Simulation summary

## ordered Mg₀.₈Cd₀.₂Ag (P4/mmm, #123)
PBE results
density of states within about 0.4 eV of the Fermi energy: 0.283 states/eV per atom

## Mg₆GaSb (Pmm2, #25), Si(Sb) center, on 1 of 4 sublattice sites
PBEsol results
density of states within about 0.4 eV of the Fermi energy: 0.432 states/eV per atom

## AgCuAl₂ (Pmmm, #47)
PBEsol results
density of states within about 0.4 eV of the Fermi energy: 0.307 states/eV per atom

## Sr₂SbVO₆ (Amm2, #38)
PBE results
density of states within about 0.4 eV of the Fermi energy: 0.235 states/eV per atom
spin polarization near the Fermi level: 72.22 %
largest on-site spin moment: 0.703 μ_B

## Hf₃TaC₄ (P4/mmm, #123)
PBE results
density of states within about 0.4 eV of the Fermi energy: 0.199 states/eV per atom

## NbMoSe₂S₂ (P-6m2, #187), Bi(S) center, 12.5% Bi-doped
r2SCAN+D3(BJ)-ATM results
density of states within about 0.4 eV of the Fermi energy: 0.489 states/eV per atom

## ordered Ge₀.₅SiSn₀.₅C (I-4m2, #119), Bi(Sn) center, on 1 of 5 sublattice sites
AM05 results
density of states within about 0.4 eV of the Fermi energy: 0.186 states/eV per atom

## Ti₄MoN₅ (C2/m, #12)
PBEsol results
density of states within about 0.4 eV of the Fermi energy: 0.404 states/eV per atom

## rock-salt HfN (Fm-3m, #225), V(Hf)× center, 32-atom simulation cell
PW91 results
density of states within about 0.4 eV of the Fermi energy: 0.285 states/eV per atom

## WVS4 (P-6m2), P substituting for S (next to 3 V), 25% P
PBE results
density of states within about 0.4 eV of the Fermi energy: 0.560 states/eV per atom
net spin magnetization integrated over the cell: 0.000 μ_B
largest on-site spin moment: 0.000 μ_B

## Hf₂Zr₂CN₃ (P-3m1, #164), V(Zr)× center, 32-atom simulation cell
SCAN results
density of states within about 0.4 eV of the Fermi energy: 0.234 states/eV per atom

## YGa₂ (P6/mmm, #191)
optB86b-vdW results
density of states within about 0.4 eV of the Fermi energy: 0.435 states/eV per atom